DFT results

Task: estimate the DFT (r2SCAN) result for SnBaNa2S4 [No. 121].
Answer: magnetization M 0.00 Bohr magnetons per atom

Task: estimate the DFT (r2SCAN) result for Y2Co2NiB6 [Cmmm].
Answer: magnetization M 0.00 Bohr magnetons per atom